Simulation summary

KIrS2 (space group P63/mmc) / DFT-HSE06 / calculated smallest direct gap: 2.402 eV / hole mass (harmonic mean over directions): 0.939 m_e / shear modulus (Hill average): 42.45 GPa / Young's modulus (Hill average): 107.7 GPa / elastic constant C11: 180.1 GPa / elastic constant C12: 62.98 GPa
AlZnCuO3 (space group P3m1, #156) / r2SCAN+rVV10 / calculated smallest direct gap: 0.386 eV
ordered SnSe0.5Te0.5, isolated sheet / rMS-RPBEl / calculated smallest direct gap: 0.602 eV
SnSeO (space group P31, #144), +1% equibiaxial strain in (0001) / DFT (LDA) / calculated smallest direct gap: 1.205 eV
Ti2P2O9 (space group P21/c, #14), uniaxial strain ε = -1.6% along [010] / DFT-HSE06 / calculated smallest direct gap: 4.864 eV
SnHgLi2S2Te2 (space group C2, #5), +5.4% shear deformation between [010] and [001] / LC-ωPBE / calculated smallest direct gap: 6.329 eV
LiHg2InSe2S2 (space group P-4), +2% biaxial strain in the (001) plane / HSE03 / calculated smallest direct gap: 1.281 eV
C7H7NO2S4 (space group P21/c), at 2 GPa / HSE06+D3 / calculated smallest direct gap: 2.141 eV